{"compound": "Ba7Ga4Ge9", "space_group": "Fmm2", "method": "r²SCAN", "average Bader volume of Ba [Å^3]": 29.3, "average Bader volume of Ga [Å^3]": 22.6, "average Bader volume of Ge [Å^3]": 31.0}
{"compound": "PrCo2In", "space_group": "Pmma", "method": "r²SCAN", "average Bader volume of Pr [Å^3]": 21.9, "average Bader volume of Co [Å^3]": 14.7, "average Bader volume of In [Å^3]": 27.4}
{"compound": "La2RuPt3Ga4", "space_group": "P-4m2", "method": "r²SCAN", "average Bader volume of La [Å^3]": 21.1, "average Bader volume of Ru [Å^3]": 20.0, "average Bader volume of Pt [Å^3]": 24.7, "average Bader volume of Ga [Å^3]": 14.1}
{"compound": "Mg3MnTe4", "space_group": "Pmn21", "method": "r2SCAN+rVV10", "average Bader volume of Mg [Å^3]": 7.6, "average Bader volume of Mn [Å^3]": 17.3, "average Bader volume of Te [Å^3]": 55.7}
{"compound": "Fe7Ga3", "space_group": "C2/m", "method": "r²SCAN", "average Bader volume of Fe [Å^3]": 11.9, "average Bader volume of Ga [Å^3]": 13.4}
{"compound": "Ca3Ni2Ga4", "space_group": "C2/m", "method": "r²SCAN", "average Bader volume of Ca [Å^3]": 14.5, "average Bader volume of Ni [Å^3]": 18.9, "average Bader volume of Ga [Å^3]": 25.3}
{"compound": "Dy5(BO3)2F9", "space_group": "C2/c", "method": "r²SCAN", "average Bader volume of Dy [Å^3]": 12.5, "average Bader volume of B [Å^3]": 1.3, "average Bader volume of O [Å^3]": 12.2, "average Bader volume of F [Å^3]": 12.4}
{"compound": "Ba3Pt2In", "space_group": "P21/c", "method": "r²SCAN", "average Bader volume of Ba [Å^3]": 31.8, "average Bader volume of Pt [Å^3]": 38.8, "average Bader volume of In [Å^3]": 35.0}
{"compound": "CaCoOS", "space_group": "P63mc", "method": "r²SCAN", "average Bader volume of Ca [Å^3]": 12.6, "average Bader volume of Co [Å^3]": 12.3, "average Bader volume of O [Å^3]": 16.4, "average Bader volume of S [Å^3]": 25.2}
{"compound": "SmMn6Ge6", "space_group": "P6/mmm", "method": "r²SCAN", "average Bader volume of Sm [Å^3]": 16.4, "average Bader volume of Mn [Å^3]": 11.9, "average Bader volume of Ge [Å^3]": 17.4}
{"compound": "Na4TlRh3O8", "space_group": "R-3m", "method": "r²SCAN", "average Bader volume of Na [Å^3]": 7.7, "average Bader volume of Tl [Å^3]": 15.4, "average Bader volume of Rh [Å^3]": 12.6, "average Bader volume of O [Å^3]": 12.3}
{"compound": "CuSnAsS4", "space_group": "Imma", "method": "r²SCAN", "average Bader volume of Cu [Å^3]": 14.2, "average Bader volume of Sn [Å^3]": 14.9, "average Bader volume of As [Å^3]": 15.4, "average Bader volume of S [Å^3]": 24.3}
{"compound": "Ca6Cu2Au", "space_group": "Immm", "method": "r²SCAN", "average Bader volume of Ca [Å^3]": 18.8, "average Bader volume of Cu [Å^3]": 37.0, "average Bader volume of Au [Å^3]": 55.3}
{"compound": "La6BiSe3S2", "space_group": "C2/m", "method": "r2SCAN+rVV10", "average Bader volume of La [Å^3]": 23.7, "average Bader volume of Bi [Å^3]": 41.0, "average Bader volume of Se [Å^3]": 33.4, "average Bader volume of S [Å^3]": 29.6}
{"compound": "Mg3MnPd6", "space_group": "P21/m", "method": "r²SCAN", "average Bader volume of Mg [Å^3]": 5.4, "average Bader volume of Mn [Å^3]": 11.5, "average Bader volume of Pd [Å^3]": 21.0}
{"compound": "K3Zn2NiF9", "space_group": "P-3m1", "method": "r2SCAN+U", "average Bader volume of K [Å^3]": 17.4, "average Bader volume of Zn [Å^3]": 8.3, "average Bader volume of Ni [Å^3]": 8.6, "average Bader volume of F [Å^3]": 13.3}
{"compound": "Ca2NBr", "space_group": "R-3m", "method": "r²SCAN", "average Bader volume of Ca [Å^3]": 13.3, "average Bader volume of N [Å^3]": 21.7, "average Bader volume of Br [Å^3]": 33.0}
{"compound": "Y2Ge2O7", "space_group": "C2/m", "method": "r²SCAN", "average Bader volume of Y [Å^3]": 13.2, "average Bader volume of Ge [Å^3]": 7.5, "average Bader volume of O [Å^3]": 16.2}
{"compound": "Ni3InGa2", "space_group": "P6/mmm", "method": "r²SCAN", "average Bader volume of Ni [Å^3]": 13.0, "average Bader volume of In [Å^3]": 19.6, "average Bader volume of Ga [Å^3]": 15.0}
{"compound": "SnBi2As3", "space_group": "I4/mmm", "method": "r2SCAN+rVV10", "average Bader volume of Sn [Å^3]": 23.0, "average Bader volume of Bi [Å^3]": 25.7, "average Bader volume of As [Å^3]": 26.4}
{"compound": "Pd14AuGe", "space_group": "Amm2", "method": "r²SCAN", "average Bader volume of Pd [Å^3]": 15.1, "average Bader volume of Au [Å^3]": 16.9, "average Bader volume of Ge [Å^3]": 13.4}
{"compound": "Sc3ZrGa12", "space_group": "P4/mmm", "method": "r²SCAN", "average Bader volume of Sc [Å^3]": 11.2, "average Bader volume of Zr [Å^3]": 15.0, "average Bader volume of Ga [Å^3]": 18.5}
{"compound": "La2HfFe9", "space_group": "R-3m", "method": "r²SCAN", "average Bader volume of La [Å^3]": 20.5, "average Bader volume of Hf [Å^3]": 15.8, "average Bader volume of Fe [Å^3]": 14.7}
{"compound": "La12SnSi5", "space_group": "Immm", "method": "r²SCAN", "average Bader volume of La [Å^3]": 29.4, "average Bader volume of Sn [Å^3]": 47.7, "average Bader volume of Si [Å^3]": 30.2}
{"compound": "Cr8Fe", "space_group": "I4/mmm", "method": "r²SCAN", "average Bader volume of Cr [Å^3]": 12.5, "average Bader volume of Fe [Å^3]": 13.8}
{"compound": "Pb2Pd(SeO3)2Cl2", "space_group": "P21/c", "method": "r²SCAN", "average Bader volume of Pb [Å^3]": 22.7, "average Bader volume of Pd [Å^3]": 18.8, "average Bader volume of Se [Å^3]": 16.1, "average Bader volume of Cl [Å^3]": 27.3, "average Bader volume of O [Å^3]": 14.9}
{"compound": "Rb2Mg(TeO3)2", "space_group": "R-3m", "method": "r²SCAN", "average Bader volume of Rb [Å^3]": 24.6, "average Bader volume of Mg [Å^3]": 5.0, "average Bader volume of Te [Å^3]": 18.1, "average Bader volume of O [Å^3]": 17.2}
{"compound": "LaZnFe2O6", "space_group": "Pm", "method": "r2SCAN+U", "average Bader volume of La [Å^3]": 17.0, "average Bader volume of Zn [Å^3]": 10.3, "average Bader volume of Fe [Å^3]": 7.1, "average Bader volume of O [Å^3]": 11.8}
{"compound": "YMgInSe3", "space_group": "Cmcm", "method": "r2SCAN+rVV10", "average Bader volume of Y [Å^3]": 15.2, "average Bader volume of Mg [Å^3]": 6.2, "average Bader volume of In [Å^3]": 29.7, "average Bader volume of Se [Å^3]": 37.3}
{"compound": "HgTe", "space_group": "F-43m", "method": "r2SCAN+rVV10", "average Bader volume of Hg [Å^3]": 30.0, "average Bader volume of Te [Å^3]": 39.5}
{"compound": "Ag7Al3", "space_group": "Pmm2", "method": "r²SCAN", "average Bader volume of Ag [Å^3]": 18.4, "average Bader volume of Al [Å^3]": 12.9}
{"compound": "Zr3Ru", "space_group": "P4/mmm", "method": "r²SCAN", "average Bader volume of Zr [Å^3]": 19.0, "average Bader volume of Ru [Å^3]": 23.4}